Compound, Case, Method, Remark, "log10(equilibrium coverage) of the molecularly adsorbed species at 250 °C, as a fraction of sites and with reactions neglected"
amorphous Al2O3 surface bearing 7.2 OH groups per nm², "H2O adsorbed on a full inhibitor layer of bis(dimethylamino)dimethylsilane (bound by SiMe2(NMe2)2 + H* → SiC4H12N* + C2H7N; 1.8 per nm²), 10 Pa gas pressure, 1.11 nm² cell", transition-state theory on HSE06-D3(BJ)//r2SCAN+rVV10, r2SCAN+rVV10 missed its lab check on layers' densities and losses; one patch of a glass that a learned potential made; the slab has a lower form, -6.3
surface product of (t-BuN)2Mo(NMe2)2 + O-H* → O-Mo(N-t-Bu)2(NMe2)* + NHMe2 on a-SiO2 with 4.1 OH sites per square nanometer, "H2 adsorbed, 10 Pa gas pressure, 1.45 nm² cell", transition-state theory on r2SCAN+rVV10, not checked against measurements; one patch of a glass that a learned potential made; the slab has a lower form, -7.6
amorphous HfO2 surface bearing 6.7 OH groups per nm², "bis(ethylcyclopentadienyl)ruthenium adsorbed on a full inhibitor layer of aniline (bound by aniline + OH* → C6H6N* + H2O; 4.2 per nm²), 10 Pa gas pressure, 1.19 nm² cell", transition-state theory on r2SCAN+rVV10, not checked against measurements; one patch of a glass that a learned potential made; with estimated vibrations, -7.7
"Mo(110)-(2×1)-O (0.5 ML, threefold hollow sites)", "tricarbonyl(2,3-dimethylbutadiene)ruthenium adsorbed, 10 Pa gas pressure, 1.12 nm² cell", transition-state theory on optB88-vdW//r2SCAN+rVV10, not checked against measurements; includes a rearrangement of the surface, 0.0
clean (111) facet of Cu, "diethyl disulfide adsorbed, 10 Pa gas pressure, 0.88 nm² cell", transition-state theory on optB88-vdW//r2SCAN+rVV10, not checked against measurements; crowded by its periodic images, -2.2
non-crystalline Si3N4 with 4.3 surface NH2 and 4.3 surface NH per square nanometer, "HfCl4 adsorbed on a full inhibitor layer of dichlorodimethylsilane (bound by SiMe2Cl2 + H* → SiC2H6Cl* + HCl; 2.6 per nm²), less one molecule per cell,, 10 Pa gas pressure, 1.16 nm² cell", transition-state theory on rev-vdW-DF2//r2SCAN+rVV10, not checked against measurements; one patch of a glass that a learned potential made; the slab has a lower form; with estimated vibrations, -1.3
clean (110) facet of W, "tetrakis(tert-butoxo)hafnium adsorbed on a full inhibitor layer of (dimethylamino)trimethylsilane (bound by SiMe3(NMe2) → SiC5H14N* + ½ H2; 2.0 per nm²), 10 Pa gas pressure, 1.48 nm² cell", transition-state theory on rev-vdW-DF2//r2SCAN+rVV10, not checked against measurements; with estimated vibrations, -11.8
clean (0001) facet of Ru, "trichloro(cyclopentadienyl)hafnium adsorbed on a full inhibitor layer of aniline (bound by aniline → C6H6N* + ½ H2; 1.9 per nm²), 10 Pa gas pressure, 1.57 nm² cell", transition-state theory on optB88-vdW//r2SCAN+rVV10, not checked against measurements; with estimated vibrations, 0.0